At the r2SCAN meta-GGA level, ScNiS2 [P3m1] shows a states at the Fermi level per eV per atom of its element (Ni 3d) of 1.33, a states at the Fermi level per eV per atom of its element (Sc 3d) of 0.22 and a states at the Fermi level per eV per atom of its element (S 3p) of 0.25.
According to r2SCAN meta-GGA, Ta5Zn [Cmmm] has a states at the Fermi level per eV per atom of its element (Ta 5d) of 0.95 and a states at the Fermi level per eV per atom of its element (Zn 3d) of 0.031.